We ran r²SCAN on Mg4NbPd5 in P4/mmm and found that its ε_2^inter(0.5 eV) is 86, its ε_2^inter(0.75 eV) is 56, its ε_2^inter(1 eV) is 40, its ε_2^inter(1.25 eV) is 24, its ε_2^inter(1.5 eV) is 17 and its ε_2^inter(2 eV) is 16.
We ran r²SCAN on Li5Hg3 in Cmmm and found that its ε_2^inter(3 eV) is 1.8 and its ε_2^inter(5 eV) is 1.5.
We ran r²SCAN on YbNi2Si2 in I4/mmm and found that its ε_2^inter(0.5 eV) is 89, its ε_2^inter(0.75 eV) is 50, its ε_2^inter(1 eV) is 32, its ε_2^inter(1.25 eV) is 22, its ε_2^inter(1.5 eV) is 15 and its ε_2^inter(2 eV) is 8.4.
We ran r2SCAN+rVV10 on cadmium polonide in F-43m and found that its ε_2^inter(3 eV) is 7.7 and its ε_2^inter(5 eV) is 7.1.
We ran r²SCAN on Hf2SiP3 in P-4m2 and found that its ε_2^inter(0.5 eV) is 37, its ε_2^inter(0.75 eV) is 19, its ε_2^inter(1 eV) is 22, its ε_2^inter(1.25 eV) is 17, its ε_2^inter(1.5 eV) is 16 and its ε_2^inter(2 eV) is 15.
We ran r²SCAN on Sr2PtSn6 in P-3m1 and found that its ε_2^inter(3 eV) is 14 and its ε_2^inter(5 eV) is 5.5.
When Ti2FeGa in P4/mmm is calculated with r²SCAN, the ε_2^inter(3 eV) is 21 and the ε_2^inter(5 eV) is 9.9.
When ZrRu6P4 in P-6m2 is calculated with r²SCAN, the ε_2^inter(0.5 eV) is 24, the ε_2^inter(0.75 eV) is 31, the ε_2^inter(1 eV) is 31, the ε_2^inter(1.25 eV) is 26, the ε_2^inter(1.5 eV) is 27 and the ε_2^inter(2 eV) is 25.
We ran r²SCAN on Mg2B in R3m and found that its ε_2^inter(0.5 eV) is 166, its ε_2^inter(0.75 eV) is 58, its ε_2^inter(1 eV) is 27, its ε_2^inter(1.25 eV) is 20, its ε_2^inter(1.5 eV) is 17 and its ε_2^inter(2 eV) is 18.
We ran r²SCAN on CaNiGe in P2_1/c and found that its ε_2^inter(0.5 eV) is 29, its ε_2^inter(0.75 eV) is 38, its ε_2^inter(1 eV) is 40, its ε_2^inter(1.25 eV) is 29, its ε_2^inter(1.5 eV) is 21 and its ε_2^inter(2 eV) is 16.
When La6AlSe5 in C2/m is calculated with r2SCAN+rVV10, the ε_2^inter(3 eV) is 3.3 and the ε_2^inter(5 eV) is 7.2.
When IrInSn in F-43m is calculated with r²SCAN, the ε_2^inter(3 eV) is 11 and the ε_2^inter(5 eV) is 5.2.
We ran r2SCAN+rVV10 on Ag2BiSbTe4 in I-4m2 and found that its ε_2^inter(3 eV) is 11 and its ε_2^inter(5 eV) is 3.9.
We ran r²SCAN on YAu4Al8Si in I4/mmm and found that its ε_2^inter(0.5 eV) is 77, its ε_2^inter(0.75 eV) is 42, its ε_2^inter(1 eV) is 20, its ε_2^inter(1.25 eV) is 14, its ε_2^inter(1.5 eV) is 13 and its ε_2^inter(2 eV) is 13.
We ran r²SCAN on TiVMo4 in C2/m and found that its ε_2^inter(0.5 eV) is 66, its ε_2^inter(0.75 eV) is 58, its ε_2^inter(1 eV) is 46, its ε_2^inter(1.25 eV) is 37, its ε_2^inter(1.5 eV) is 33 and its ε_2^inter(2 eV) is 29.
We ran r²SCAN on YbCu2Si2 in I4/mmm and found that its ε_2^inter(3 eV) is 11 and its ε_2^inter(5 eV) is 8.7.
When BaZrPt in P4/nmm is calculated with r²SCAN, the ε_2^inter(0.5 eV) is 18, the ε_2^inter(0.75 eV) is 16, the ε_2^inter(1 eV) is 14, the ε_2^inter(1.25 eV) is 17, the ε_2^inter(1.5 eV) is 22 and the ε_2^inter(2 eV) is 12.
We ran r²SCAN on potassium hexaboride in Pm-3m and found that its ε_2^inter(3 eV) is 0.25 and its ε_2^inter(5 eV) is 3.6.
We ran r²SCAN on Zr3AgZn2 in P4/mmm and found that its ε_2^inter(0.5 eV) is 52, its ε_2^inter(0.75 eV) is 39, its ε_2^inter(1 eV) is 38, its ε_2^inter(1.25 eV) is 30, its ε_2^inter(1.5 eV) is 22 and its ε_2^inter(2 eV) is 22.
When HfPd2 in Cmcm is calculated with r²SCAN, the ε_2^inter(0.5 eV) is 48, the ε_2^inter(0.75 eV) is 31, the ε_2^inter(1 eV) is 19, the ε_2^inter(1.25 eV) is 13, the ε_2^inter(1.5 eV) is 14 and the ε_2^inter(2 eV) is 17.
We ran r²SCAN on Mg2NbRh5B2 in P4/mbm and found that its ε_2^inter(3 eV) is 18 and its ε_2^inter(5 eV) is 9.0.
When MgCu2Ga in Fm-3m is calculated with r²SCAN, the ε_2^inter(3 eV) is 19 and the ε_2^inter(5 eV) is 5.0.
We ran r²SCAN on FePt4CuGa2 in P4/mmm and found that its ε_2^inter(3 eV) is 13 and its ε_2^inter(5 eV) is 7.1.
When Y2Rh5P2 in P4/mmm is calculated with r²SCAN, the ε_2^inter(0.5 eV) is 26, the ε_2^inter(0.75 eV) is 48, the ε_2^inter(1 eV) is 42, the ε_2^inter(1.25 eV) is 37, the ε_2^inter(1.5 eV) is 35 and the ε_2^inter(2 eV) is 25.